In₂GaAlN₂P₂ in No. 6 / TM (remark: doubtful: it includes the strain energy of another functional's geometry) / E_mix (ref. Ga₃AlN₂P₂ and In₃AlN₂P₂, both R3m): -12.37 meV per atom